DFT results

* Pd8Si2Te (space group C2/m): DFT (r2SCAN) Pd 4d electron count per atom (filled states) 9.3, occupied Pd 4d band centre relative to E_F -3.17 eV, Si 3p electron count per atom (filled states) 2.7, occupied Si 3p band centre relative to E_F -4.67 eV, Te 5s electron count per atom (filled states) 1.7, occupied Te 5s band centre relative to E_F -12.53 eV